MgZnSi2N4 in Pc
functional: B3LYP
remark: doubtful: it includes the strain energy of another functional's geometry
energy of mixing from ZnSiN2 and MgSiN2 in the Pna21 structure: -5.536 meV/atom